Simulation summary

1. Ca2Hf3O8 [P-1]: hybrid DFT (HSE06) calculated bandgap energy 5.40 eV